1. Rb2HgNiCl6 [R-3m]: r²SCAN+rVV10 net magnetization 0.00 μB per atom